DFT results

(11$\bar{2}$0) SnGeSSe surface (space group R3m, rhombohedral), 4.0 Å thick film; GGA-PBEsol; ionisation energy: 4.86 eV
GeCrTe3 (space group R-3), sheet, 1 layer; DFT-LDA; ionisation energy: 5.14 eV
InGaSeTe (space group R3m), sheet, 2 layers; r²SCAN+rVV10 (remark: doubtful); ionisation energy: 5.10 eV
(11$\bar{2}$0) InAlSb$_2$ surface (space group P3m1, trigonal), 8.9 Å thick film; r²SCAN+D4; ionisation energy: 5.11 eV
(010) BeZn$_2$S$_2$Se surface (space group Imm2, orthorhombic), 22.2 Å thick film; GGA-PBEsol; ionisation energy: 5.84 eV
(010) SnSiO$_4$ surface (space group Cmmm, orthorhombic), 6.5 Å thick film; GGA-PBE; ionisation energy: 7.51 eV
(11$\bar{2}$0) CdZn$_4$S$_5$ surface (space group R3m, rhombohedral), 7.7 Å thick film; DFT-LDA; ionisation energy: 6.39 eV
(001) beta-Ga$_2$O$_3$ surface (space group C2/m, monoclinic), 11.3 Å thick film; r²SCAN; ionisation energy: 7.07 eV
WSSe (space group R3m, rhombohedral), two-dimensional structure, 3 monolayers; HSE06@PBE (remark: doubtful); ionisation energy: 5.81 eV
(110) Cd$_2$SSe surface (space group P4/mmm, tetragonal), 10.9 Å thick film; RPBE; ionisation energy: 4.95 eV
(010) Rb$_2$CaHfSe$_4$ surface (space group C2/m, monoclinic), 8.1 Å thick film; GGA-PBEsol; ionisation energy: 4.54 eV
α-quartz SiO2 (space group P3121), (0001) surface, 9.2 Å film; r²SCAN; ionisation energy: 8.74 eV [experiment: SiO2 (amorphous): ionisation energy 9.4 eV]
Mg3SSeTe (space group Imm2), (100) surface, 6.4 Å film; r²SCAN; ionisation energy: 5.66 eV
GaAl4P5 (space group Imm2), (100) surface, 7.8 Å film; HSE06@PBE; ionisation energy: 6.15 eV
Sn2GeS2Se4 (space group Cm), sheet, 2 layers; PBE+D3(BJ) (remark: doubtful); ionisation energy: 5.64 eV
(11$\bar{2}$0) Al$_2$CO surface (space group P$\bar{6}$m2, hexagonal), 8.6 Å thick film; HSEsol; ionisation energy: 5.76 eV
(010) GeSiO$_4$ surface (space group Cmmm, orthorhombic), 6.1 Å thick film; GGA-PBEsol; ionisation energy: 7.98 eV
(11$\bar{2}$0) W$_2$CO surface (space group P3m1, trigonal), 7.3 Å thick film; GGA-PBEsol; ionisation energy: 4.61 eV
(110) Pb$_2$SSe surface (space group P4mm, tetragonal), 18.4 Å thick film; GGA-PBE; ionisation energy: 4.52 eV
(11$\bar{2}$0) Al$_4$As$_3$Sb surface (space group R3m, rhombohedral), 10.4 Å thick film; GGA-PBE; ionisation energy: 5.03 eV
(11$\bar{2}$0) SnSi$_3$ surface (space group R3m, rhombohedral), 4.1-Å-thick slab passivated with hydrogen; HSE06@PBE; ionisation energy: 5.47 eV
4H-SnS$_2$ (space group P6$_3$mc, hexagonal), two-dimensional structure, layer count 1; r²SCAN+D3(BJ); ionisation energy: 7.09 eV [experiment: SnS2 (P-3m1): ionisation energy 6.54 eV]
HfSn$_3$Se$_8$ (space group P$\bar{3}$m1, trigonal), two-dimensional structure, 3 monolayers; PBE+D3(BJ); ionisation energy: 5.96 eV
alpha-PtO$_2$ (space group P6$_3$mc, hexagonal), two-dimensional structure, layer count 1; DFT-LDA; ionisation energy: 7.31 eV
(001) beta-NbNO surface, 5.1 Å thick film; GGA-PBE; ionisation energy: 6.47 eV
gamma-GaSe (space group R3m, rhombohedral), two-dimensional structure, 2 monolayers; PBE+D3(BJ); ionisation energy: 5.46 eV [experiment: GaSe (phase not stated): ionisation energy 5.4 eV]
AlAs, film with its surfaces parallel to the (110) planes, thickness: approx. 12 Å; r²SCAN; ionisation energy: 5.62 eV
(001) MgHf$_2$O$_5$ surface (space group Cmcm, orthorhombic), 15.5 Å thick film; r²SCAN; ionisation energy: 5.64 eV
WMo$_2$S$_6$, two-dimensional structure; r²SCAN; ionisation energy: 6.06 eV
(110) chalcopyrite CuInS$_2$ surface, 5.9 Å thick film; GGA-PBE; ionisation energy: 5.22 eV [experiment: CuInS2 (I-42d): ionisation energy 5.05 eV]
(10$\bar{1}$0) hexagonal ZnTe surface (space group P6$_3$mc, hexagonal), 11.3 Å thick film; PBE0@PBE; ionisation energy: 6.12 eV [experiment: ZnTe (cubic): ionisation energy 5.76 eV (298 K, photoelectric threshold)]
(100) In$_3$As$_2$Sb surface (space group I$\bar{4}$m2, tetragonal), 4.4 Å thick film; HSE; ionisation energy: 5.22 eV